bare MgO(100), O atom (bonded to C and Si, and to Mg of the surface; one of 4 alike) of intact adsorbed Si(OEt)4, coverage 0.71 per nm² by HSE06 ΔSCF on r2SCAN+rVV10 geometries (remark: not checked against measurements) -> core-level O 1s binding-energy shift (relative to O bonded to C and Si in gaseous Si(OEt)4) -1.18 eV
the gas-phase ligand exchange WOF4 + Al(C2H5)3 → WO(C2H5)F3 + Al(C2H5)2F by ωB97X-D3(BJ) -> transition-state entropy at 298 K and 1 bar (relative to the separated reactants, singlet path, step 2 of 2) -192.6 J/(mol K), zero-point contribution to the transition-state enthalpy (relative to the separated reactants, singlet path, step 2 of 2) 8.2 kJ/mol
IrF₆ on Si-terminated IrSi(011) (cell axes b < a < c) pre-covered with 7.6 Cl/nm², 1.57 nm² cell by rev-vdW-DF2 -> shortest bond from adsorbate F to surface Si 1.69 Å, shortest bond from adsorbate F to surface Ir 2.36 Å, longest Ir-F bond length within the adsorbate 2.20 Å
diamond cubic Si, point defect Pd_Si by G0W0@r2SCAN + r2SCAN relaxation energies (remark: less sure for a partly filled d or f shell; a charge may not be stable; not converged with the cell's size; not checked against measurements) -> transition level above valence band (+2/+1) -0.03 eV; vs measured: Si (Fd-3m): defect level above the valence band = 0.08 eV (for Pd, double donor, substitutional)
SiH₃CH₃ adsorbed on the CH₂CHCH₂-precovered Si-terminated NiSi₂(111) surface (5.2 CH₂CHCH₂/nm²), 1.15 nm² cell by rev-vdW-DF2 (remark: the surface itself rearranges; the layer has a lower arrangement that the search missed; the search may have missed a lower arrangement of the layer) -> C-H bond length within the adsorbate 1.10 Å, C-Si bond length within the adsorbate 1.88 Å, Si-H bond length within the adsorbate 1.49 Å
a-Ga-Zn-O (cation ratio Ga:Zn = 2:1), O atom (bonded to 2 Ga and 1 Zn at 1.80 to 1.96 Å), defect-free, quenched sample 7 by r2SCAN with semicore states (remark: such values missed their lab check; a learned potential made the glass) -> quadrupole coupling C_Q of ¹⁷O 4.23 MHz
h-BN [P6₃/mmc, hexagonal], Vac_B-N_B complex, at the measured lattice, charge 0, spin 1/2, about Cs symmetry, nucleus: N with 2 B at 1.39 Å, with the most spin by HSE -> isotropic ¹⁴N hyperfine coupling a 107 MHz, axial ¹⁴N hyperfine coupling b (A∥ = a + 2b) 25.0 MHz, quadrupole coupling eQVzz/h of ¹⁴N 1.30 MHz, field-gradient asymmetry η 0.47, net spin on the atom (in its Voronoi cell) 0.507 electrons, net s spin on the atom (in its PAW sphere) 0.043 electrons
copper at the Σ5 (001) twist grain boundary in face-centered cubic aluminum, substituting for Al 1.2 Å from the boundary plane, one solute atom per 0.80 nm² by r²SCAN (remark: this method missed its lab check) -> segregation energy from a substitutional site in bulk Al (negative if bound) -0.28 eV
a-Ga-Zn-O (cation ratio Ga:Zn = 1:2), Zn atom (bonded to 4 O; 3.20 Å from the defect) at interstitial H (charge +1; as a hydroxyl; nearest metals Ga at 2.4 Å, Zn at 2.5 Å, Zn at 2.5 Å, Zn at 2.7 Å and Zn at 2.7 Å) by r²SCAN (remark: not checked against measurements; a learned potential made the glass; includes a lasting rearrangement of the glass; without the cell's charged background, about 0.2 eV higher per unit of positive charge; with the core hole its sign may differ) -> initial-state Zn 1s binding-energy shift (relative to its element's mean in the defect-free film) 0.26 eV, initial-state Zn 1s binding-energy shift (relative to the same atom without the defect) -0.04 eV
wurtzite AlN [P6₃mc, hexagonal], point defect Co_Al, net spin 3 μB at charge -1 and 2 μB at charge -2 by HISS (remark: this method missed its lab check) -> transition level above valence band (-1/-2) 6.07 eV, transition level below conduction band (-1/-2) 0.54 eV
m-ZrO₂, Vac_O-Ti_Zr complex, charge +1, spin 1/2, on the O site with 3 Zr at a mean 2.09 Å, about C1 symmetry, nucleus: O with 1 Ti at 1.95 Å and 2 Zr at 2.11 to 2.17 Å, 1.95 Å from the atom with the most spin by PBEsol on HSE06 geometries (remark: the sign means little, as η is near 1) -> quadrupole coupling eQVzz/h of ¹⁷O -1.26 MHz
Al(C₂H₅)₂F* → Al(C₂H₅)₂* + F* on Al/Ru-terminated RuAl(110) by optB88-vdW//rev-vdW-DF2 (remark: this method puts whole depositions too far uphill) -> reaction energy (each species adsorbed separately) 0.57 eV